Ca3Ge9B36C (space group R3m) / DFT (r2SCAN) / atomic volume: 10 Å3/atom
Mo2CrIr5 (space group Amm2) / DFT (r2SCAN) / formation energy: -0.3 eV per atom
Ti₄SiN₂ (space group Cmcm) / DFT (PBEsol) / logarithmic average phonon frequency ω_log: 32.1 meV / intrinsic London penetration depth: 73 nm / clean-limit coherence length: 1501 nm / λ⟨ω²⟩: 570 meV²
indium tin bromide InSnBr₃ (space group R3c), (01-12) face / r2SCAN+rVV10 / surface energy σ: 0.1 J/m²
Ag₂CdSiTe₄ (space group I-42m), temperature: 300 / DFT (PBEsol) / c-axis lattice thermal conductivity at room temperature (BTE, PBEsol): 1.10 W/(m·K)
Sm3CuGeS7 (space group P63) / DFT (r2SCAN) / mass density: 5.27 g/cc / signed distance to the hull of all other phases (positive above): -44 meV per atom; vs expt.: density 5.3768 g/cm³ (hexagonal, calculated from X-ray cell)
erbium iridium silicide Er₂Ir₃Si (space group R-3m) / r2SCAN, with independent particles / film k at 193 nm: 1.82 / film n at 193 nm: 1.99 / absorber thickness for OD = 3 at λ = 193 nm: 58 nm
Bi₃Cu₂Sb₃O₁₄ (space group R-3m) / DFT (r2SCAN) / formation energy: -1.3 eV per atom